First-principles data

- 4H-carborundum [P6$_3$mc], Si$_{C}$-Ga$_{Si}$ pair, 4H polytype, charge 0, spin 1/2, on the hexagonal site of Si and the quasi-cubic site of C, about Cs symmetry, nucleus: Si with 3 Si at 2.15 to 2.16 Å and 1 Ga at 2.29 Å, part of the defect and with the most spin: DD-PBE0 on HSE06 geometries (remark: the isotropic part lacks core polarization) A$_{iso}$(²⁹Si) -38.9 MHz, ²⁹Si anisotropic hyperfine parameter b (with A∥ = a + 2b) -53.9 MHz
- elemental silicon, Ga$_{Si}$-Au$_{Si}$ pair, charge +1, spin 1/2, about Cs symmetry, nucleus: Si with 3 Si at 2.34 to 2.36 Å and 1 Au at 2.42 Å, with the most spin: HSE06 (remark: the isotropic part lacks core polarization) A$_{iso}$(²⁹Si) -66.3 MHz, ²⁹Si anisotropic hyperfine parameter b (with A∥ = a + 2b) -29.5 MHz